Calculated properties

Task: estimate the PET-MAD-S 1.6 (machine-learned potential) result for the (110) surface of WMoSi4 [Cmme] (7.8 Å film).
Answer: surface energy 2.52 J/m2

Task: estimate the LDA result for MgCo6Si4Ge2 [No. 156].
Answer: computed band gap 0.00 eV